When orthorhombic IrMnZr (Imma) is calculated with r2SCAN, the mean density of states in a window of roughly ±0.2 eV centred on E_F is 0.822 states/eV per atom and the highest spin magnetic moment among all atomic sites is 3.027 μB.